rhombohedral GeSi9 in No. 160, under uniaxial strain of +2% in the [1-100] direction by DFT-PBEsol → hole mass (harmonic mean over directions) 0.195 m_e
trigonal MgO6Sn3Zn2 in No. 156 by vdW-DF-cx (remark: doubtful) → hole mass (harmonic mean over directions) 1.292 m_e
tetragonal Mg3S5Zn2 in No. 139, pressure: 20 GPa by vdW-DF-cx → hole mass (harmonic mean over directions) 0.443 m_e
orthorhombic Ge2O6Ti in No. 21 by DFT-PBE (remark: doubtful) → hole mass (harmonic mean over directions) 3.512 m_e
tetragonal O6ScTaTi in No. 102 by LAK → hole mass (harmonic mean over directions) 2.215 m_e
hexagonal O8SiSn6 in No. 186, -0.8% biaxial strain parallel to (0001) by DFT-PBEsol (remark: doubtful) → hole mass (harmonic mean over directions) 1.255 m_e
rhombohedral cadmium metastannate in No. 155, +1.5% biaxial strain parallel to (0001) by DFT-r2SCAN (remark: doubtful) → hole mass (harmonic mean over directions) 1.869 m_e
rhombohedral BaF8Sr3 in No. 166, +1% biaxial strain parallel to (0001) by WC (remark: doubtful) → hole mass (harmonic mean over directions) 2.916 m_e